Computed values

r²SCAN predicts that AgP2 in P21/c has an E_g^dir (r2SCAN starting bands) of 0.92 eV. r²SCAN gives SrMgBiH in No. 156 an E_form of -0.69 eV per atom.